Relaxed structures from a DFT study of an As vacancy near the interface of Al2O3 on Ga-terminated GaAs(001)

They can include metastable forms and reference structures, such as a clean host or a free molecule. Learned potentials proposed many of the starting structures, and made any amorphous part.

A periodic cell (Al112As95Ga112H4O190, charge +1), relaxed in HSE06:
513
Lattice="11.3358 11.3358 0 -11.3358 11.3358 0 -0.0466 0.1965 31.2178" pbc="T T T"
Ga 8.656 8.695 0.148
O 1.721 4.083 0.241
Ga -2.681 8.689 0.152
Ga -8.78 8.825 0.227
Ga 2.562 8.822 0.221
Ga 8.155 14.082 0.249
O 1.727 15.427 0.239
Ga -11.218 11.249 0.315
Ga 0.126 11.252 0.315
Ga -3.186 14.081 0.252
Ga -5.547 16.834 0.316
Ga 5.793 16.837 0.317
Ga -6.097 11.8 0.49
Ga 5.255 11.81 0.477
Ga 2.844 2.898 0.974
Ga 2.855 14.244 0.968
As -1.537 4.289 1.391
As -1.537 15.635 1.388
As 1.245 7.152 1.466
As -4.282 7.263 1.493
As 7.054 7.265 1.483
As 1.237 18.496 1.477
As -1.453 10.05 1.737
As 9.877 10.049 1.741
As -7.278 10.063 1.728
As 4.089 10.059 1.7
As 1.317 1.333 1.923
As 1.333 12.675 1.917
As -4.388 12.795 1.871
As 6.95 12.803 1.871
As 4.357 4.436 1.95
As 4.36 15.782 1.954
Ga -2.892 5.728 2.928
Ga -2.89 17.086 2.922
Ga -0.141 2.957 3
Ga 2.672 5.834 3.021
Ga -0.054 8.524 3.048
Ga -5.746 8.611 2.995
Ga 5.598 8.607 2.991
Ga -0.127 14.309 2.985
Ga 2.678 17.188 3.027
Ga -0.058 19.872 3.067
Ga -2.898 11.378 3.188
Ga 8.431 11.38 3.187
Ga -8.608 11.344 3.335
Ga 2.784 11.354 3.297
Ga -5.658 14.291 3.327
Ga 5.69 14.307 3.328
As 1.311 4.344 4.448
As -1.498 7.118 4.447
As 1.313 15.696 4.446
As -1.522 1.551 4.527
As -7.195 7.239 4.457
As 4.149 7.221 4.45
As -4.347 9.955 4.526
As 6.984 9.957 4.531
As -1.498 12.897 4.501
As -1.509 18.473 4.467
As -4.214 4.417 4.593
As 1.31 9.927 4.573
As -7.152 12.836 4.621
As 4.195 12.853 4.619
As -4.209 15.756 4.566
As 1.245 21.267 4.646
Ga 2.703 2.929 5.934
Ga -0.085 5.737 5.904
Ga -5.757 5.82 5.884
Ga 5.557 5.771 5.87
Ga -2.9 8.535 5.907
Ga 8.449 8.581 5.933
Ga -0.085 11.437 5.909
Ga 2.725 14.301 5.933
Ga -0.075 17.097 5.908
Ga -2.88 2.923 6.015
Ga 2.755 8.557 5.955
Ga -5.719 11.403 5.98
Ga 5.648 11.44 5.976
Ga 11.141 11.423 6.014
Ga -2.868 14.278 5.977
Ga 2.764 19.92 5.981
As 4.173 4.343 7.319
As 7.031 7.138 7.344
As -1.487 9.995 7.313
As 1.338 12.84 7.346
As 4.164 15.739 7.309
As 1.31 1.486 7.369
As -1.468 4.346 7.39
As 1.335 7.148 7.355
As -4.334 7.174 7.359
As -7.153 10.004 7.385
As 4.157 10.049 7.352
As -4.296 12.846 7.362
As 7.021 12.835 7.437
As -1.453 15.682 7.378
As 1.32 18.514 7.367
As 9.655 10.053 7.506
Ga 5.362 8.368 8.559
Ga 2.744 5.719 8.747
Ga 5.561 14.312 8.734
Ga -0.113 2.879 8.789
Ga -2.918 5.75 8.783
Ga -5.726 8.6 8.792
Ga -0.066 8.606 8.765
Ga -8.577 11.419 8.786
Ga -2.874 11.411 8.753
Ga 2.755 11.454 8.809
Ga -5.753 14.248 8.751
Ga -0.066 14.243 8.787
Ga -2.919 17.035 8.795
Ga 2.773 17.126 8.768
Ga -0.086 19.991 8.753
Ga 8.078 11.342 9.142
As 1.401 15.644 10.145
As -1.463 18.488 10.145
As 1.34 4.308 10.161
As -1.495 7.192 10.172
As 4.146 7.153 10.234
As -4.284 10.02 10.175
As 1.364 10.002 10.216
As -7.145 12.833 10.186
As -1.469 12.805 10.203
As 4.258 12.819 10.166
As 9.799 12.789 10.227
As -4.319 15.624 10.21
As 7.015 15.666 10.211
As 4.182 18.534 10.207
As 1.356 21.339 10.228
Ga 5.993 11.36 11.251
Ga -0.023 5.795 11.541
Ga -0.031 0.127 11.631
Ga 2.756 2.913 11.574
Ga 5.627 5.745 11.595
Ga -5.711 5.798 11.61
Ga -2.891 8.61 11.615
Ga -5.691 11.423 11.593
Ga -2.915 14.173 11.635
Ga 2.8 14.224 11.573
Ga 0.006 17.065 11.559
Ga 2.805 8.643 11.691
Ga -0.036 11.427 11.652
Ga 8.443 14.242 11.653
Ga 2.784 19.931 11.677
Ga -2.649 19.714 11.843
As -1.409 4.354 12.934
As 4.436 10.09 12.864
As -1.417 15.629 12.917
As 4.167 15.686 12.943
As 4.153 4.349 12.954
As 1.361 7.151 13.036
As 6.96 7.238 13.046
As -4.343 7.262 13.047
As -7.074 10.037 13.038
As 7.022 12.775 13.037
As 1.411 12.854 13.041
As 1.349 18.457 13.049
As 1.385 1.54 13.062
As -1.443 9.976 13.053
As -4.334 12.789 13.109
As -1.408 21.353 13.088
Ga -2.831 5.782 14.254
Ga -2.811 17.075 14.251
Ga -0.043 3.006 14.446
Ga 2.796 5.725 14.447
Ga -8.436 11.499 14.439
Ga 2.991 11.485 14.354
Ga -5.837 14.285 14.404
Ga -0.027 14.303 14.441
Ga 5.508 14.264 14.365
Ga 0.002 8.598 14.498
Ga -2.884 11.311 14.501
Ga 8.429 11.347 14.499
Ga 2.806 17.034 14.455
Ga 0.015 19.906 14.524
Ga -5.779 8.618 14.594
Ga 5.546 8.678 14.565
As -4.333 4.434 15.556
As -4.335 15.786 15.578
As 1.66 9.967 15.737
As -1.473 7.064 15.832
As -9.729 9.964 15.793
As -1.437 12.82 15.798
As 9.89 12.839 15.798
As -1.483 18.383 15.83
As 4.026 7.245 15.861
As 4.015 18.545 15.896
As 1.386 4.328 15.96
As -7.209 12.989 15.994
As 4.143 12.98 15.963
As 1.378 15.65 15.955
As -4.24 9.956 16.085
As 7.103 9.964 16.077
Ga 0.285 11.527 16.948
Ga -3.091 14.228 16.892
Ga 8.231 14.236 16.896
Ga -5.701 5.822 17.034
Ga 5.629 5.861 17.023
Ga -11.099 11.532 16.979
Ga -5.507 11.739 17.232
Ga 5.831 11.746 17.226
Ga 0.183 5.987 17.333
Ga -3.12 8.029 17.349
Ga 0.182 17.313 17.334
Ga -3.12 19.368 17.348
Ga 2.395 2.724 17.615
Ga 2.4 14.061 17.604
Ga 2.655 8.61 17.701
Ga 2.651 19.926 17.714
O -4.661 7.161 17.949
O 0.922 7.695 17.903
O -4.322 13.118 17.882
O 7.011 13.119 17.889
O 0.908 19.022 17.91
O 6.674 7.179 17.952
H -6.327 16.137 18.003
H 5.042 16.091 18.03
O -10.029 12.571 18.186
O 1.324 12.572 18.176
O -0.126 10.409 18.401
O -0.151 21.747 18.432
O -2.618 3.695 18.46
O -2.616 15.029 18.456
O -7.013 8.393 18.648
O 4.322 8.392 18.643
O -6.529 11.236 18.696
O 4.813 11.235 18.689
Al -0.221 8.71 18.808
Al -0.227 20.043 18.818
O -0.07 5.083 18.924
O -1.9 8.021 18.86
O -0.071 16.415 18.925
O -1.905 19.353 18.859
O 2.845 3.883 19.006
O 2.844 15.219 18.999
O -8.997 9.982 19.217
O 2.346 9.988 19.209
Al -5.514 7.614 19.542
Al 5.819 7.616 19.547
Al 1.137 11.293 19.546
Al -3.783 13.775 19.497
Al 7.556 13.775 19.503
Al -10.203 11.29 19.558
Al -1.3 3.879 19.686
Al -1.302 15.213 19.687
Al 4.05 9.75 19.792
Al -7.29 9.75 19.797
Al 1.386 4.755 20.136
Al -6.116 12.126 20.118
Al 5.222 12.126 20.112
O -4.949 15.117 20.069
O 6.393 15.116 20.08
Al -6.949 15.38 20.096
Al 4.39 15.381 20.087
Al 1.386 16.088 20.135
O 4.925 6.052 20.224
O 4.925 17.39 20.222
O -2.193 2.307 20.312
O 1.888 6.597 20.291
O -4.406 12.093 20.317
O 6.932 12.093 20.32
O -2.199 13.646 20.313
O 0.348 14.506 20.35
O 1.888 17.932 20.291
O 0.35 3.173 20.352
O -3.987 6.91 20.398
O -5.261 9.308 20.439
O 6.075 9.309 20.437
O -3.99 18.245 20.398
Al -2.45 7.695 20.579
O -0.011 8.601 20.583
Al -2.452 19.028 20.582
O -0.017 19.931 20.591
O -6.976 13.566 20.701
O 4.359 13.566 20.692
Al -4.102 5.2 20.81
O -0.436 11.28 20.759
O 10.906 11.279 20.78
Al -4.107 16.535 20.808
O -2.289 4.916 20.862
O -2.293 16.252 20.86
Al 3.473 6.692 21.046
O -9.472 12.221 21
O 1.862 12.218 20.997
Al 3.474 18.029 21.045
O -2.593 9.373 21.106
O 8.741 9.371 21.107
O -7.489 8.442 21.164
O 3.85 8.441 21.16
Al -4.001 10.503 21.207
Al 7.336 10.503 21.208
O -7.048 11.018 21.186
O 4.29 11.019 21.18
O 3.083 4.652 21.281
Al -1.595 12.458 21.349
O 3.083 15.986 21.276
Al 0.577 7.076 21.411
Al 9.743 12.459 21.356
Al 0.577 18.408 21.413
O 0.306 5.298 21.649
Al -0.926 9.802 21.587
O 0.303 16.631 21.648
Al -0.93 21.135 21.595
Al 0.901 2.205 21.669
Al 0.901 13.538 21.667
Al -7.943 12.519 21.826
Al 3.394 12.518 21.818
O -1.441 7.144 22.044
O -1.447 18.476 22.048
O -2.766 11.579 22.228
O 8.572 11.577 22.23
Al -6.307 9.266 22.255
Al 5.03 9.265 22.253
Al -1.344 5.268 22.392
Al -1.347 16.602 22.391
O -4.578 5.205 22.526
O -4.583 16.536 22.523
O -0.566 1.848 22.619
O -0.566 13.177 22.616
O 2.168 2.735 22.819
O -4.859 10.324 22.844
O 6.476 10.323 22.843
O 2.166 14.071 22.815
O 3.55 6.556 22.915
O 3.55 17.889 22.913
Al 2.983 4.475 23.037
O 1.056 7.686 23.015
O -5.292 7.871 23.043
O 6.044 7.869 23.042
Al 2.985 15.809 23.032
O 1.055 19.018 23.018
O -2.315 3.857 23.315
Al -5.944 6.184 23.331
Al 5.391 6.183 23.332
O -0.581 9.689 23.32
O -4.662 13.443 23.272
O 6.676 13.445 23.269
O -2.315 15.19 23.312
O -0.585 21.019 23.328
O -7.347 12.184 23.463
O 3.989 12.185 23.455
Al -4.106 15.129 23.511
Al 7.23 15.131 23.511
O -7.61 9.402 23.603
O 3.727 9.403 23.599
O -6.706 15.712 23.625
O 4.632 15.712 23.62
Al -0.679 7.625 23.824
Al 2.65 7.92 23.793
Al -3.672 11.681 23.759
Al 7.664 11.68 23.759
Al -0.681 18.958 23.826
Al 2.651 19.253 23.793
Al -1.497 2.458 23.999
O -0.703 5.83 24.022
Al -1.497 13.79 23.995
O -0.704 17.162 24.022
Al -4.196 8.86 24.097
Al 7.14 8.858 24.096
O -9.846 12.015 24.275
O 1.491 12.017 24.273
Al -5.998 12.948 24.284
Al 5.337 12.951 24.278
Al 0.382 10.662 24.474
Al -8.255 10.891 24.456
Al 3.082 10.893 24.451
Al 0.381 21.995 24.476
Al 1.534 2.564 24.609
O 2.023 4.435 24.554
O -3.088 10.188 24.572
O 8.246 10.187 24.573
Al 1.535 13.901 24.607
O 2.027 15.769 24.552
O -2.562 7.811 24.687
O -2.562 19.145 24.686
O -2.574 12.729 24.84
O 8.762 12.729 24.839
O -0.18 3.084 24.955
O 1.767 9.686 25.009
O -0.179 14.418 24.951
O 1.766 21.021 25.014
O -6.035 6.284 25.083
O 5.302 6.283 25.084
O -4.91 11.828 25.217
O 6.424 11.83 25.211
O -4.52 15.547 25.158
O 6.815 15.548 25.158
Al -0.468 4.803 25.391
Al -6.328 15.79 25.413
Al 5.007 15.79 25.409
Al -0.469 16.136 25.391
O 2.321 7.181 25.466
Al -1.852 9.379 25.504
O -6.659 13.982 25.519
O 4.675 13.982 25.513
O 2.321 18.515 25.467
Al -1.852 20.714 25.503
O -0.313 8.176 25.565
O -5.221 8.954 25.629
O 6.114 8.953 25.627
O -0.314 19.508 25.568
O -0.725 10.774 25.827
O -0.727 22.109 25.827
O -7.346 11.393 25.934
O 3.99 11.393 25.93
Al 2.239 5.458 26.007
Al 2.24 16.792 26.007
Al 1.335 8.464 26.224
Al 1.335 19.796 26.227
O -1.945 5.13 26.326
Al -5.483 7.331 26.346
Al 5.854 7.331 26.346
O -1.945 16.463 26.327
O 2.022 2.293 26.371
Al -5.689 10.521 26.375
Al 5.647 10.522 26.369
Al -3.546 12.484 26.418
Al 7.789 12.485 26.415
O 2.021 13.63 26.37
Al -2.376 7.096 26.499
Al -2.375 18.431 26.499
O 3.747 4.868 26.64
Al -7.637 13.061 26.599
Al 3.698 13.062 26.594
O 3.749 16.202 26.639
Al -3.732 4.569 26.713
O 0.622 5.229 26.728
Al -3.732 15.904 26.713
O 0.623 16.561 26.727
O -3.996 6.503 26.821
O -3.995 17.838 26.821
O -3.421 14.113 27.038
O 7.916 14.114 27.036
O -2.457 8.907 27.098
O -2.457 20.241 27.097
O -6.728 7.236 27.587
O 4.608 7.236 27.585
Al -0.806 11.081 27.555
Al 10.53 11.08 27.554
O -4.663 11.492 27.618
O 6.674 11.493 27.61
O 2.081 9.017 27.749
Al 0.854 2.294 27.767
O -6.512 9.837 27.849
O 4.824 9.839 27.844
O -2.269 12.015 27.8
O 9.067 12.015 27.799
Al 0.854 13.631 27.767
O -5.297 15.866 27.787
O 6.04 15.865 27.788
O 2.08 20.349 27.752
O -0.668 3.159 27.985
O -1.388 6.912 27.988
O -10.649 11.888 28.022
O 0.688 11.889 28.023
O -0.669 14.494 27.987
O -1.389 18.246 27.989
Al -0.936 5.17 28.082
Al -0.937 16.504 28.084
O -6.995 13.011 28.216
O 4.342 13.012 28.21
Al 4.498 5.539 28.254
Al 4.499 16.874 28.253
Al -2.328 2.655 28.421
Al -7.598 8.539 28.391
Al 3.739 8.542 28.385
Al -2.329 13.987 28.423
O -0.332 9.697 28.514
O -0.332 21.032 28.512
O -2.721 4.513 28.73
O -2.721 15.847 28.732
Al -1.678 8.541 28.759
Al -6.509 11.315 28.766
Al 4.829 11.318 28.76
Al -1.678 19.876 28.757
Al -9.919 10.351 28.912
Al 1.418 10.354 28.911
O 1.851 2.831 29.114
O 3.031 5.367 29.116
O 1.853 14.169 29.113
O 3.028 16.709 29.11
Al -3.652 11.453 29.216
Al 7.689 11.455 29.208
Al -4.395 4.861 29.275
O -8.32 11.287 29.283
O 3.019 11.289 29.281
Al -4.395 16.197 29.274
Al -8.211 13.046 29.525
Al 3.128 13.049 29.522
O 0.091 5.337 29.575
O 0.09 16.675 29.576
O -5.66 6.029 29.726
O 5.677 6.03 29.726
O -2.922 9.84 29.715
O 8.416 9.843 29.711
Al 1.706 4.568 29.784
Al 1.707 15.908 29.781
O -3.051 13.183 29.876
O 8.288 13.185 29.873
O -7.835 8.482 30.068
O 3.504 8.478 30.061
O -5.34 11.449 30.089
O 6.003 11.454 30.077
H -0.579 0.968 30.408
H -0.573 12.305 30.409
O -1.563 7.716 30.464
O -1.563 19.056 30.462
O 1.172 10.15 30.698
O 1.166 21.486 30.699
O -4.434 15.566 30.912
O 6.905 15.567 30.912
O 3.924 13.303 31.049
Ga -0.488 6.249 31.126
O -7.422 13.297 31.055
Ga -0.488 17.591 31.126
